Simulation summary

baddeleyite-type HfO2, tungsten replacing hafnium
functional: r2SCAN
net atomic charge of W from Bader analysis, defect charge state -3: 1.30 e
net atomic charge of W from Bader analysis, defect charge state -4: 1.01 e